DFT results

Formula; Space group; Case; Theory; Remark; Result
Pd3Sn4; C2/m; -; PBEsol; -; density of states within about 0.4 eV of the Fermi level 0.362 states/eV per atom
hexagonal Sc5Si3; P6_3/mcm; Bi incorporated on the Si sublattice, 1 in 12; rMS-RPBEl; -; density of states within about 0.4 eV of the Fermi level 0.628 states/eV per atom
tetragonal SnLa4Se3; I4/mmm; Sb incorporated on the Sn sublattice, 1 in 4; PBEsol; -; density of states within about 0.4 eV of the Fermi level 0.514 states/eV per atom
tetragonal Ir4TaCa2Si3; P-4m2; neutral missing Si atom (4-fold site), 30-atom cell; r2SCAN; -; density of states within about 0.4 eV of the Fermi level 0.411 states/eV per atom
hexagonal scandium monosulfide (ScS); P6_3/mmc; -; HSE06; -; density of states within about 0.4 eV of the Fermi level 0.414 states/eV per atom
cubic Cu4RhSc; F-43m; Hf incorporated on the Sc sublattice, 1 in 4; PBEsol; -; density of states within about 0.4 eV of the Fermi level 0.629 states/eV per atom
rhombohedral ZnPt2IrSc4; R-3m; neutral missing Sc atom (8-fold site), 32-atom cell; r2SCAN+SOC; -; density of states within about 0.4 eV of the Fermi level 0.428 states/eV per atom
rhombohedral InPd5; R32; neutral missing Pd atom (next to 3 In and 9 Pd), 24-atom cell; r2SCAN+SOC; -; density of states within about 0.4 eV of the Fermi level 0.832 states/eV per atom
KV3Sb5; P6/mmm; Ga substituting for Sb (6-fold site), 1 in 15; HSE06; -; density of states within about 0.4 eV of the Fermi level 0.408 states/eV per atom
cubic AlGa4CuO8; F-43m; neutral missing Ga atom, 28-atom cell; r2SCAN+rVV10; doubtful: a missing or small moment may come from starting with too little spin, or none; density of states within about 0.4 eV of the Fermi level 0.411 states/eV per atom
cubic CrV6Ge; Pm-3; neutral vanadium on the Cr site, 32-atom cell; HSE06; -; density of states within about 0.4 eV of the Fermi level 0.630 states/eV per atom
Ca2Pt3PdSi4; C222; -; HSE06; -; density of states within about 0.4 eV of the Fermi level 0.328 states/eV per atom
Ba2AgAuAs2; P-6m2; neutral Ba vacancy, 24-atom cell; HSE06; -; density of states within about 0.4 eV of the Fermi level 0.254 states/eV per atom
orthorhombic Fe5B2Si; Fmmm; Al incorporated on the Si sublattice, 1 in 4; r2SCAN; -; "density of states within about 0.4 eV of the Fermi level 0.550 states/eV per atom; spin polarisation near the Fermi level -37.98 %; net spin moment of the cell 42.44 μB; largest spin moment on one atom 2.469 μB"
tetragonal ordered LaRh2Ge1.5Si0.5; P-4m2; neutral missing La atom, 30-atom cell; SOGGA; -; density of states within about 0.4 eV of the Fermi level 0.590 states/eV per atom
tetragonal Pd4CaGe2; P4_2/mnm; Ag incorporated on the Pd sublattice, 1 in 16; r2SCAN+rVV10; -; density of states within about 0.4 eV of the Fermi level 0.436 states/eV per atom
orthorhombic BiSr5As2; Fmmm; -; vdW-DF3-opt2; -; density of states within about 0.4 eV of the Fermi level 0.306 states/eV per atom
half-Heusler MnNiSb; -; neutral missing Mn atom, 24-atom cell; PBEsol; -; "density of states within about 0.4 eV of the Fermi level 0.391 states/eV per atom; spin polarisation near the Fermi level 47.31 %; net spin moment of the cell 25.14 μB; largest spin moment on one atom 3.387 μB"
TiTaNb2C3; R3m; neutral C vacancy (site 3 of 3), 28-atom cell; MGGAC; -; density of states within about 0.4 eV of the Fermi level 0.336 states/eV per atom
Co3Si; P63/mmc; Ag substituting for Si, 1 in 6; r2SCAN; doubtful: the cells may be in different spin or electronic states, so their differences needn't come from the stated change; density of states within about 0.4 eV of the Fermi level 0.934 states/eV per atom
TiTa2W5; I4/mmm; neutral Ti vacancy, 32-atom cell; HISS; -; density of states within about 0.4 eV of the Fermi level 0.596 states/eV per atom
trigonal dimagnesium carbide (Mg2C); P-3m1; -; rSCAN; -; density of states within about 0.4 eV of the Fermi level 0.295 states/eV per atom
Sc2RhGa8; Cmmm; Hf substituting for Sc, 1 in 6; r2SCAN; -; density of states within about 0.4 eV of the Fermi level 0.301 states/eV per atom
trigonal Co3Mn2Ge; P-3m1; Sb incorporated on the Ge sublattice, 1 in 6; LDA; -; "density of states within about 0.4 eV of the Fermi level 0.647 states/eV per atom; spin polarisation near the Fermi level 40.60 %; net spin moment of the cell 55 μB; largest spin moment on one atom 2.896 μB"
C11b AlCr2; -; Au incorporated on the Cr sublattice, 1 in 18; PBEsol; -; density of states within about 0.4 eV of the Fermi level 0.723 states/eV per atom
tetragonal Sc4Ge2Sb; I-42d; Si incorporated on the Ge sublattice, 1 in 8; SOGGA; -; density of states within about 0.4 eV of the Fermi level 0.744 states/eV per atom
rhombohedral AlAu2Ca; R-3m; Zr incorporated on the Ca sublattice, 1 in 8; SG4; -; density of states within about 0.4 eV of the Fermi level 0.459 states/eV per atom
cubic GaNiPdSc; F-43m; -; HSE06; -; density of states within about 0.4 eV of the Fermi level 0.426 states/eV per atom
tetragonal Cs2Cd2AsBi; P4mm; Ga incorporated on the Cd sublattice, 1 in 8; vdW-DF-C09; -; density of states within about 0.4 eV of the Fermi level 0.116 states/eV per atom
tetragonal ordered LaNiGe0.5Si0.5; P4mm; neutral Ni on the Ge site, 24-atom cell; LDA; -; density of states within about 0.4 eV of the Fermi level 0.831 states/eV per atom
W2Ag2CuAl3; P4mm; Zr substituting for W (next to 4 Ag, 4 Al and 4 Cu), 1 in 8; optB86b-vdW; -; density of states within about 0.4 eV of the Fermi level 0.624 states/eV per atom
hexagonal IrLi2Si3; P6_3/mmc; -; HSE12; -; density of states within about 0.4 eV of the Fermi level 0.213 states/eV per atom